DFT results

| Formula | Space group | System | Functional | Remark | Top optical phonon [cm-1] |
|---|---|---|---|---|---|
| MgCdSi2As4 | I-4 | -2.4% uniaxial strain along [110] | DFT-PBEsol | without LO-TO splitting | 389 |
| Ba2 Br2 O2 Zn1 | C2/m | - | MACE-MPA-0 (machine-learned potential) | without LO-TO splitting | 670 |
| Ba2 Ca1 Sr1 Te4 | P2/m | - | DFT-r2SCAN | without LO-TO splitting | 164 |
| SnCl3 | C2/m | - | HSE06+D3 | without LO-TO splitting | 382 |